Crystal, Space group, System, Theory, Remark, Result, measured
Zr2N2S, P-3m1, (0001) surface, r²SCAN, -, specific surface energy 1.14 J/m2, -
SSb₂Te₂, "Pnma, No. 62", -, HSE, -, computed direct gap Eg^dir 0.89 eV, -
CaO₄Ru, "Pbcn, No. 60", (1 1 1) face, r²SCAN, "on (111), next to Ca and O", r2SCAN activation energy for dissociation of adsorbed H₂ 0.97 eV; r2SCAN activation energy for H₂ dissociation from the gas phase 0.85 eV; r2SCAN transition-state energy for H₂ dissociation 0.85 eV, -
C₂NbZr, "R3̄m, No. 166", (101̄4) face, RPBE, -, DFT (RPBE) adsorption energy for N* 0.19 eV, -
Sr6CaZr(BO3)6, R-3, -, r²SCAN, -, atomic volume 12.8 Å^3/atom, -
sodium indium double tungstate, "P2/c, No. 13", -, HSE, -, computed direct gap Eg^dir 4.84 eV, -
Mg2CdTeSe2, Cmc21, -, r²SCAN, -, crystal density 4.24 g/cm3; energy relative to competing phases 47 meV/atom; cohesive energy 3.10 eV/atom, -
Bi24HfSb7Se48, Cm, -, r²SCAN+rVV10, -, atomic volume 29.4 Å^3/atom, -
CoGa₄, "R3̄m, No. 166", -, r²SCAN+rVV10, -, shear modulus 46 GPa; E 116 GPa, -
GaInTe₄Zn, "I4̄, No. 82", -, r²SCAN+rVV10, -, E_f -0.46 eV/atom, -
GeRuV₂, "Ama2, No. 40", -, r²SCAN, -, incompressibility 221 GPa, -
HfMoN, "P4/nmm, No. 129", -, r²SCAN, -, atomic volume 13.1 Å^3/atom, -
Ag₄CaY₃, "P4/mmm, No. 123", -, r²SCAN, -, incompressibility 63 GPa, -
AsS₅Sc₇, "Cmcm, No. 63", -, r²SCAN+rVV10, -, equilibrium crystal shape (ECS) elongation 1.16; particle flatness (Wulff model) 1.06; area fraction of the dominant facet family in the Wulff shape 47 %; weighted surface energy γ̄ (Wulff shape) 1.05 J/m2; E_f of a 5 nm nanoparticle -1.753 eV/atom; sphericity of the Wulff shape 0.87, -
zinc molybdenum oxide, "P2/c, No. 13", -, r²SCAN+U+rVV10, -, crystal density 5.79 g/cm3; energy relative to competing phases -64 meV/atom, ZnMoO4 (P-1): density 4.34 g/cm³
In₄Ni₂Tm₅, "Pbam, No. 55", (0 1 0) face, r²SCAN, -, adsorption energy of intact H₂S (r²SCAN) -0.93 eV, -
B₆Ca₆CrO₁₈Sc, "R3̄, No. 148", -, HSE, -, atomic volume 11.0 Å^3/atom, -
Co₂Hf₄In₅, "Pbam, No. 55", -, r²SCAN, -, net magnetization 0.00 Bohr magnetons per atom, -
L21 AlCu₂Hf, -, -, "RPA on RPBE's orbitals, for r²SCAN's lowest face", -, surface energy in the random phase approximation 2.08 J/m2, -
Cd₄Se₃Te, "Pmm2, No. 25", -, "the study of doping limits (r²SCAN, against HSE06's band edges)", -, n-type Fermi-level pinning position below the conduction band edge -0.86 eV; E_pin(p-type) − E_VBM -0.19 eV; lower of the n-type and p-type doping limits -0.86 eV, -
ScS, P63/mmc, -, r²SCAN, -, E_f -2.12 eV/atom, "ScS (NaCl type, Fm-3m): formation enthalpy -413 kJ/mol (298 K)"
dizinc titanate, "Imma, No. 74", H interstitial (Hᵢ), the study of a defect in DD-RSH-CAM (with r²SCAN's lattice and size correction), -, "E_f(H_i⁺) at the VBM (DD-RSH-CAM, relative to H₂ gas) -2.31 eV", -
GdInMg, "P6̄2m, No. 189", (112̄0) face, r²SCAN+rVV10, -, specific surface energy 1.23 J/m2, -
iron(II) orthogermanate, "Fd3̄m, No. 227", start: r²SCAN+U, spin-polarised G0W0@r²SCAN+U, -, energy of the lowest unoccupied d state above the CBM (G0W0 from r2SCAN+U) 1.27 eV, -
Ga₂MgSc₂, "P4/mbm, No. 127", H interstitial (Hᵢ), r²SCAN, -, binding energy of a single interstitial H atom 0.53 eV; relaxation volume Ω_rel of an interstitial hydrogen atom -2.1 Å³; total magnetic moment of the cell with one extra H atom relative to the pristine cell 0.00 Bohr magnetons, -
cubic spinel cadmium indium oxide, -, -, DD-r²SCANH with spin-orbit coupling, -, computed Eg 3.39 eV, -
AlAsCdSe, "Pmn2₁, No. 31", -, r²SCAN, -, E_f -0.70 eV/atom, -
Ca₇O₃₂PbSr₂₄, "R3m, No. 160", -, PBE0, -, E_f -2.76 eV/atom, -
Ba₃NiO₄, "R3̄c, No. 167", -, "r²SCAN (on a learned potential's structures, which DFT didn't relax again where its forces were small, with any size correction from that potential's own relaxations)", -, migration energy Em of Cu_i along the easiest route 0.656 eV, -
Ag3BiTe4, C2/m, -, r²SCANh, -, crystal density 7.77 g/cm3; energy relative to competing phases 72 meV/atom, -
cerium(IV) orthosilicate, "I4₁/amd, No. 141", -, r²SCAN, -, shear modulus 62 GPa; E 165 GPa, -
Mo₃Na₂O₁₆Te₃, "C2, No. 5", -, HSE06+D3, -, net magnetization 0.00 Bohr magnetons per atom, -